Simulation summary

1. wurtzite-type AlN with strontium substituted on 12.5% and tin on 12.5% of the cation sites, stress-free, one quasi-random Al36Sr6Sn6N48 cell, single domain: DFT-LDA (remark: not checked against measurements) stiffness tensor element c11 286 GPa, stiffness tensor element c12 124 GPa, stiffness tensor element c13 102 GPa, stiffness tensor element c33 285 GPa, stiffness tensor element c44 79 GPa
2. wurtzite GaN with Gd on 33.3% of the cation sites, (0001) film at -2% biaxial strain, one quasi-random Ga32Gd16N48 cell, single domain: DFT (PBEsol) (remark: not checked against measurements) stiffness tensor element c11 218 GPa, stiffness tensor element c12 121 GPa, stiffness tensor element c13 118 GPa, stiffness tensor element c33 239 GPa, stiffness tensor element c44 42 GPa
3. HfO₂ in the polar orthorhombic Pca2₁ phase with Sr on 6.25% of the cation sublattice, layered by filling adjacent cation planes ⊥ b in turn, and charge-compensating vacancies on 3.12% of O sites, stress-free, Hf30Sr2O62 cell, single domain, axis 1 the long one and 3 along the polarization as counted from fluorite: HSE06 hybrid DFT (remark: not checked against measurements) stiffness tensor element c11 280 GPa, stiffness tensor element c22 359 GPa, stiffness tensor element c33 370 GPa, stiffness tensor element c23 114 GPa, stiffness tensor element c13 71 GPa, stiffness tensor element c12 106 GPa
4. Hf₀.₅Zr₀.₅O₂:Te (Pca2₁, Te on 6.25% of cation sites), stress-free, one quasi-random Hf15Zr15Te2O64 cell, single domain, axis 1 the long one and 3 along the polarization as counted from fluorite: r2SCAN meta-GGA (remark: not checked against measurements) stiffness tensor element c11 349 GPa, stiffness tensor element c22 375 GPa, stiffness tensor element c33 371 GPa, stiffness tensor element c23 124 GPa, stiffness tensor element c13 105 GPa, stiffness tensor element c12 138 GPa